Simulation summary

r2SCAN+rVV10 run on MoS2 [P63/mmc], 2H polytype, in tension along [2-1-10], other stresses relaxed finished: interatomic distance of the most elongated Mo-S neighbor pair at 0% strain in tension = 2.404 Å, interatomic distance of the most elongated Mo-S neighbor pair at 1% strain in tension = 2.409 Å, interatomic distance of the most elongated Mo-S neighbor pair at 2.5% strain in tension = 2.418 Å, interatomic distance of the most elongated Mo-S neighbor pair at 5% strain in tension = 2.433 Å, interatomic distance of the most elongated Mo-S neighbor pair at 7.5% strain in tension = 2.448 Å, interatomic distance of the most elongated Mo-S neighbor pair at 10% strain in tension = 2.463 Å
rev-vdW-DF2 run on bare α-Al2O3(0001), ordered monolayer of the carboxylic acid C11H5F17O2 (R-COOH → RCOO* + H*, R = 1H,1H,2H,2H-perfluorodecyl, H* on a surface anion) (remark: this kind of calculation missed its lab check; at one density or more, includes a rearrangement of the surface; at one density or more, a surface atom has sunk, which raises the work function, and another form may be as low) finished: surface density that minimises the energy per adsorbed molecule (2.04, 2.56 and 3.41 compared) = 2.04 molecules/nm²
PW6B95-D3(BJ)//ωB97X-D3(BJ) run on oxidative addition Pt(CH3)2(CO)(g) + NH3(g) → PtH(CH3)2(NH2)(CO)(g) (remark: the same calculation in ωB97M-V missed its lab check on activation energies) finished: ΔH‡ (298 K, singlet path, vs. separated reactants) = 104.9 kJ mol⁻¹
PBE0-D3(BJ)//ωB97X-D3(BJ) run on the gas-phase dissociative electron attachment e⁻ + ZrHCl2 → ZrHCl⁻ + Cl (remark: not checked against measurements) finished: minimum energy thermochemically required for the reaction at 0 K = 4.34 eV
PBE0-D3(BJ)/SMD//B3LYP-D4 run on aqueous cleavage of the Si-Si bond of Si(OH)-Si under the dimer of a nine-atom cage cut from Si(100) and capped with H (a cluster model of silicon) by F⁻, 3 additional explicit water molecules, 1 M etchant, associative mechanism (remark: this method missed its lab check) finished: activation free energy at 25 °C (largest rise from the reactants or any earlier minimum) = 56.8 kJ mol⁻¹, log10 k (Eyring, per bond, k in s⁻¹, 25 °C, 1 M etchant) = 2.8
ωB97M-V//ωB97X-D3(BJ) run on the gas-phase protolysis MoF6 + (CH3)3CNH2 → Mo((CH3)3CNH)F5 + HF finished: Eckart tunneling coefficient of the highest-lying transition state at 100 °C = 1, Eckart tunneling coefficient of the highest-lying transition state at 200 °C = 1, Eckart tunneling coefficient of the highest-lying transition state at 300 °C = 1, Eckart tunneling coefficient of the highest-lying transition state at 400 °C = 1
r2SCAN + T-matrix and Boltzmann transport run on zincblende Ge0.5Si0.5 [F-43m], Cr substitutional on Si (Cr_Si), 1×10²⁰ neutral defects per cm³, each with 2 unpaired electrons, host modeled as ordered (remark: this method missed its lab check; leaves out scattering by the defect's spin or reorientation; the real, disordered material conducts heat much less well) finished: lattice thermal conductivity at room temperature with defect scattering from the mass difference only = 112 W m⁻¹ K⁻¹, lattice thermal conductivity κ_L at room temperature including only the force-constant perturbation of the defect = 53.4 W m⁻¹ K⁻¹
RPBE ΔSCF on r2SCAN+rVV10 geometries run on Ir(111) with one fcc-bound O atom per four top-layer Ir atoms (2×2 periodicity), N atom (bonded to 2 N, and to Ir of the surface) of intact adsorbed benzotriazole, surface concentration Γ = 0.98 nm⁻² (remark: its lab check passed, but had no case like this) finished: N 1s core-level binding energy (CLBE, Fermi-level reference, aligned to one measured peak) = 400.68 eV
r2SCAN+rVV10 run on stack of MoSe2, MoSe2 and WSe2 (bottom to top) in AbA BaB CbC stacking, registry given bottom first, anions in caps, strained to a shared lattice constant a (remark: not checked against measurements) finished: net electron transfer from layer 1 to the overlying layer 2 = -0.08 ×10¹² cm⁻², net electron transfer from layer 2 to the overlying layer 3 = -2.45 ×10¹² cm⁻²
r2SCAN+rVV10 run on a single W adatom on Rh(100) (remark: the adatom is metastable, as it's lower once it enters or rearranges the surface; the program warned about an electronic state) finished: adatom–surface-atom exchange energy = -0.966 eV
scalar-relativistic PBE0 run on isolated neutral P–Cu atom pair, state: lowest found, energy reference: free atoms (remark: not checked against measurements) finished: interatomic potential energy U(r) at r = 1.8 Å = -1.325 eV, interatomic potential energy U(r) at r = 2 Å = -2.138 eV
RPBE on rescaled r2SCAN geometries run on Ru [P6_3/mmc], freestanding 0.7 nm thick membrane with (10-10) surface orientation, made, atomic layers: 6, termination: Ru on both faces, cut 0.78 Å above the adjacent layer, top-face adsorbate: ordered H, 8.7 at./nm², temperature: 300 K, transport direction: [1-210] (remark: not checked against measurements; functionals differ widely on its moments) finished: width-normalised Sharvin conductance G_Sh/W = 13.6 G₀/nm, ballistic conductance per unit cross-sectional area = 1.48 ×10¹⁵ S/m², ballistic conductance per area normalized to the bulk value = 1.03, electrical conductivity normalized to the bulk value for the same constant relaxation time = 0.697, G↑/(G↑ + G↓) in the ballistic limit (↑ = majority spin) = 48 %, ballistic conductance normalised by that of the bare film for the same transport direction = 0.851
r2SCAN+rVV10 run on Ru adatom on free-standing 1H-phase MoS2 monolayer under 2% biaxial tension with a top-face and a bottom-face S vacancy placed as close as possible (remark: this method missed its lab check) finished: −ΔE_ads at the most stable site, relative to the free atom = 4.93 eV, saddle-point energy for permeation relative to the free atom = -3.44 eV, E_f at the lowest-energy site (μ_Ru = bulk Ru) = 1.74 eV, energy of the penetration transition state referenced to bulk Ru = 3.23 eV, lowest-energy-site energy with respect to an adatom on the pristine monolayer = -1.96 eV, energy of the penetration transition state referenced to the adatom on the pristine sheet = -0.47 eV
optB88-vdW//rev-vdW-DF2 run on Mo((CH3)3CN)(N(CH3)2)2 adsorbed on Mo(321) (remark: the same calculation in rev-vdW-DF2 missed its lab check) finished: formation energy taking Mo(s), CH4(g), NH3(g) and H2(g) as the reference states = 2.71 eV
r2SCAN+rVV10 run on Re(0001) with a terrace Cl coverage of 1.0 nm⁻², etch step *ReCl4 + *Cl → ReCl5(g) (the Re is an adatom, and takes Cl from the terrace), cell area 1.05 nm² (remark: not checked against measurements; a structure isn't fully relaxed; the open-shell product is less sure) finished: desorption energy of the gas-phase product from its most stable adsorbed configuration found = 5.73 eV
PBEsol + Landauer transport run on asymmetric 90° grain boundary (1 0 0)/(0 1 0) in δ-Ni2Si (remark: the same calculation in r2SCAN missed its lab check on pure metals' clean boundaries; a form of nearly equal energy has another resistance; may not be converged) finished: resistance-area product = 2.28 fΩ m², average reflection probability R for electrons incident from the (1 0 0) grain = 61.1 %, average reflection probability R for electrons incident from the (0 1 0) grain = 59.6 %, Landauer G/A = 0.2643 ×10¹⁵ S/m²